Calculated properties

1. intermediate in the aqueous cleavage of the Si-O bond of Si(OH)2-O in the ring Si(OH)2O(SiH2O)4 (a cluster model of SiO2) by OH⁻ with N(CH3)4⁺, 3 further explicit waters, etchant at 1 mol/L, its parts already together, associative path; at this point: adduct: ωB97M-V/SMD//B3LYP-D4 bond order (Wiberg) of the Si–O linkage to the departing fragment 0.52, partial charge on the central Si from IAO population analysis 1.84 e, q<sub>IAO</sub>(leaving O) -1.01 e
2. second transition state in the aqueous cleavage of the Si-O bond of Si(OH)3-OC(O)CH3 (a cluster model of deposited SiO2) by HF2⁻, 3 further explicit waters, etchant at 1 mol/L, associative path; at this point: Si-O breaks and H transfer: ωB97M-V/SMD//B3LYP-D4 bond order (Wiberg) of the Si–O linkage to the departing fragment 0.22, partial charge on the central Si from IAO population analysis 1.94 e, q<sub>IAO</sub>(leaving O) -0.67 e
3. SiF<sub>3</sub>-OSiH<sub>3</sub> cluster (model for SiO<sub>2</sub>) at the second transition state of aqueous Si-O bond cleavage by acid hydrolysis with H<sub>3</sub>O⁺, 6 further explicit waters, etchant at 1 mol/L, associative path; at this point: H transfer: ωB97M-V/SMD//B3LYP-D4 bond order (Wiberg) of the Si–O linkage to the departing fragment 0.72, partial charge on the central Si from IAO population analysis 2.01 e, q<sub>IAO</sub>(leaving O) -1.02 e
4. the second transition state in the aqueous cleavage of the Si-O bond of Si-OH at a bridgehead of the cage Si(OSiH2O)3SiH (a cluster model of SiO2) by OH⁻, 3 further explicit waters, etchant at 1 mol/L, associative path; at this point: Si-O breaks: ωB97M-V/SMD//B3LYP-D4 bond order (Wiberg) of the Si–O linkage to the departing fragment 0.16, partial charge on the central Si from IAO population analysis 1.90 e, q<sub>IAO</sub>(leaving O) -0.90 e
5. second transition state in the aqueous cleavage of the Si-O bond of Si(OH)2-O in the ring Si(OH)2O(SiH2O)3 (a cluster model of SiO2) by OH⁻ with N(CH3)4⁺, 3 further explicit waters, etchant at 1 mol/L, its parts already together, associative path; at this point: Si-O breaks: ωB97M-V/SMD//B3LYP-D4 bond order (Wiberg) of the Si–O linkage to the departing fragment 0.22, partial charge on the central Si from IAO population analysis 1.89 e, q<sub>IAO</sub>(leaving O) -1.04 e
6. third saddle point along the reaction path for Si–O bond rupture by H<sub>3</sub>PO<sub>4</sub> in water-solvated Si(OH)<sub>2</sub>F-OSiH<sub>3</sub> (cluster model for SiO<sub>2</sub>), 2 further explicit waters, etchant at 1 mol/L, associative path; at this point: Si-O breaks: ωB97M-V/SMD//B3LYP-D4 bond order (Wiberg) of the Si–O linkage to the departing fragment 0.26, partial charge on the central Si from IAO population analysis 1.96 e, q<sub>IAO</sub>(leaving O) -0.86 e
7. the second transition state in the aqueous cleavage of the Si-O bond of Si(CH3)2(OH)-OSi(OH)3 (a cluster model of a low-k organosilicate) by H3PO4 with H3O⁺, 3 further explicit waters, etchant at 1 mol/L, its parts already together, associative path; at this point: Si-O breaks and 2 H transfers: ωB97M-V/SMD//B3LYP-D4 bond order (Wiberg) of the Si–O linkage to the departing fragment 0.41, partial charge on the central Si from IAO population analysis 1.66 e, q<sub>IAO</sub>(leaving O) -0.93 e
8. second transition state in the aqueous cleavage of the Si-O bond of Si(OSiH3)3-OH (a cluster model of SiO2) by OH⁻ with N(CH3)4⁺, 3 further explicit waters, etchant at 1 mol/L, its parts already together, associative path; at this point: Si-O breaks and H transfer: ωB97M-V/SMD//B3LYP-D4 bond order (Wiberg) of the Si–O linkage to the departing fragment 0.19, partial charge on the central Si from IAO population analysis 1.88 e, q<sub>IAO</sub>(leaving O) -0.89 e
9. second intermediate in the aqueous cleavage of the Si-O bond of Si(OH)3-OAl(OH)2(H2O) (a cluster model of a silicate of Al) by HF with H3O⁺, 3 further explicit waters, etchant at 1 mol/L, its parts already together, associative path; at this point: adduct: ωB97M-V/SMD//B3LYP-D4 bond order (Wiberg) of the Si–O linkage to the departing fragment 0.47
10. fourth transition state in the aqueous cleavage of the Si-O bond of SiF3-OSn(OH)3 (a cluster model of a silicate of Sn) by water (helped by H3PO4), 3 further explicit waters, etchant at 1 mol/L, associative path; at this point: Si-O breaks: ωB97M-V/SMD//B3LYP-D4 bond order (Wiberg) of the Si–O linkage to the departing fragment 0.23, partial charge on the central Si from IAO population analysis 2.05 e, q<sub>IAO</sub>(leaving O) -0.83 e
11. second transition state for Si–O bond cleavage in SiF<sub>3</sub>-OSi(OH)<sub>3</sub> (SiO<sub>2</sub> cluster model) by HF in aqueous solution, 4 further explicit waters, etchant at 1 mol/L, associative path; at this point: Si-O forms: ωB97M-V/SMD//B3LYP-D4 bond order (Wiberg) of the Si–O linkage to the departing fragment 0.63, partial charge on the central Si from IAO population analysis 2.03 e, q<sub>IAO</sub>(leaving O) -1.03 e, forming-bond Si–O Wiberg index 0.09
12. fourth transition state in the aqueous cleavage of the Si-O bond of SiF3-OSi(OSiH3)3 (a cluster model of SiO2) by water (helped by H3PO4), 3 further explicit waters, etchant at 1 mol/L, associative path; at this point: Si-O breaks: ωB97M-V/SMD//B3LYP-D4 bond order (Wiberg) of the Si–O linkage to the departing fragment 0.24, partial charge on the central Si from IAO population analysis 2.06 e, q<sub>IAO</sub>(leaving O) -0.87 e
13. first transition state in the aqueous cleavage of the Si-O bond of Si(OH)2-O in the ring Si(OH)2O(SiH2O)2 (a cluster model of strained SiO2) by OH⁻ with N(CH3)4⁺, 3 further explicit waters, etchant at 1 mol/L, its parts already together, associative path; at this point: Si-O forms and 2 H transfers: ωB97M-V/SMD//B3LYP-D4 bond order (Wiberg) of the Si–O linkage to the departing fragment 0.64, partial charge on the central Si from IAO population analysis 1.86 e, q<sub>IAO</sub>(leaving O) -1.01 e, forming-bond Si–O Wiberg index 0.30
14. third transition state in the aqueous cleavage of the Si-O bond of Si(OH)3-OB(OH)3⁻ (a cluster model of borosilicate glass) by HF2⁻ with NH4⁺, 3 further explicit waters, etchant at 1 mol/L, its parts already together, associative path; at this point: Si-O breaks: ωB97M-V/SMD//B3LYP-D4 bond order (Wiberg) of the Si–O linkage to the departing fragment 0.11, partial charge on the central Si from IAO population analysis 1.95 e, q<sub>IAO</sub>(leaving O) -0.77 e
15. the first intermediate in the aqueous cleavage of the Si-O bond of Si(OH)3-OSi(OH)3 (a cluster model of SiO2) by HF, 2 further explicit waters, etchant at 1 mol/L, associative path; at this point: adduct: ωB97M-V/SMD//B3LYP-D4 bond order (Wiberg) of the Si–O linkage to the departing fragment 0.56, partial charge on the central Si from IAO population analysis 1.93 e, q<sub>IAO</sub>(leaving O) -1.04 e, bond order (Wiberg) of the new Si–F linkage 0.48
16. third transition state in the aqueous cleavage of the Si-O bond of Si(OH)3-OH by water (helped by H2PO4⁻), 3 further explicit waters, etchant at 1 mol/L, associative path; at this point: Si-O breaks: ωB97M-V/SMD//B3LYP-D4 bond order (Wiberg) of the Si–O linkage to the departing fragment 0.21, partial charge on the central Si from IAO population analysis 1.91 e, q<sub>IAO</sub>(leaving O) -0.76 e
17. first intermediate in the aqueous cleavage of the Si-O bond of Si(OH)2F-OH by H2F3⁻, 3 further explicit waters, etchant at 1 mol/L, associative path; at this point: adduct: ωB97M-V/SMD//B3LYP-D4 bond order (Wiberg) of the Si–O linkage to the departing fragment 0.65, partial charge on the central Si from IAO population analysis 1.96 e, q<sub>IAO</sub>(leaving O) -0.88 e
18. third transition state in the aqueous cleavage of the Si-O bond of Si(OH)3-OAs(OH)2 (a cluster model of arsenic-doped oxide) by HF with HCl, 3 further explicit waters, etchant at 1 mol/L, its parts already together, associative path; at this point: H transfer: ωB97M-V/SMD//B3LYP-D4 bond order (Wiberg) of the Si–O linkage to the departing fragment 0.42, partial charge on the central Si from IAO population analysis 1.94 e, q<sub>IAO</sub>(leaving O) -0.78 e
19. the second intermediate in the aqueous cleavage of the Si-O bond of Si(C6H5)(OH)2-OSiH3 (a cluster model of a low-k film or a silane's monolayer) by HF with H3O⁺, 3 further explicit waters, etchant at 1 mol/L, its parts already together, associative path; at this point: adduct: ωB97M-V/SMD//B3LYP-D4 bond order (Wiberg) of the Si–O linkage to the departing fragment 0.38, partial charge on the central Si from IAO population analysis 1.84 e, q<sub>IAO</sub>(leaving O) -0.85 e, bond order (Wiberg) of the new Si–F linkage 0.53